DFT results

crystal; space group; case; lab value; functional; remark; result
wurtzite zinc telluride; P63mc; -; ZnTe (zincblende, F-43m): refractive index 2.8 (at 1030 nm); r²SCAN, of the electrons alone, at long wavelengths; -; "n 2.766; birefringence δ 0.027"
indium oxyhydroxide; Cmc21; -; -; r2SCAN meta-GGA; -; "hot-electron cooling rate via polar phonon emission 11.188 eV/ps; hot-electron scattering time for polar LO-phonon emission 5.4 fs; hot-electron effective mass 0.323 m_0; Pekar factor 1/ε_∞ − 1/ε_0 for hot-carrier cooling 0.1677"
rhombohedral trinickel diselenide; -; -; -; r2SCAN meta-GGA; -; smallest principal value of the phonon-limited resistivity tensor at 300 K 16.15 μΩ·cm
La5Ge3P; P63/mcm; -; -; r²SCAN+rVV10; -; formation energy per atom -1.07 eV per atom
Na2ZnSn5; I-42d; -; -; r2SCAN meta-GGA; -; formation energy per atom -0.17 eV per atom
NbPdZn2; Fm-3m; -; -; DFT-LDA; -; "density ρ 9.67 g/cm³; DOS at E_F 1.07 per eV per atom"
Cs2Si2Se5; C2/c; -; -; HSE06 hybrid DFT; -; theoretical direct gap E_g^dir 3.54 eV
PbSnS2; R-3m; -; -; HSE06 hybrid DFT; -; theoretical direct gap E_g^dir 0.16 eV
PdPtPo2; P-3m1; -; -; r²SCAN+rVV10; -; "density ρ 12.84 g/cm³; ΔE vs. competing phases 42 meV atom⁻¹; cohesive energy 4.08 eV per atom; DOS at E_F 0.49 per eV per atom"
Tc2C; P-31m; -; -; r2SCAN meta-GGA; -; average volume per atom 11.7 Å^3/atom
CsCl-type thorium monoantimonide; -; -; -; r²SCAN+rVV10; -; "density ρ 10.23 g/cm³; ΔE vs. competing phases 138 meV atom⁻¹; cohesive energy 5.52 eV per atom; DOS at E_F 0.52 per eV per atom"
LuZr3S6; C2/m; wavelength: 633, thickness: 200; -; PBEsol, for the best-conducting or the mean polarisation; above a zero of ε1 at 1.69 eV that is too damped to count; lowest plasmon energy (best-conducting or mean polarization) 19.42 eV
ordered In0.5Ga0.5Se; Pmn21; -; -; r²SCAN+rVV10; without LO-TO splitting; top zone-centre optical mode 271 cm-1
rubidium germanium bromide; R3m; -; -; r²SCAN+rVV10; -; "theoretical Kane energy parameter of the lowest vertical band-to-band transition 3.52 eV; theoretical absorption onset relative to the band gap 0.13 eV"
CsHgSb; P213; -; -; DFT (PBEsol); -; formation energy per atom -0.33 eV per atom
AgCdVO4; P1; -; -; TASK; -; theoretical min. direct gap minus E_g (TASK mGGA) 0.02 eV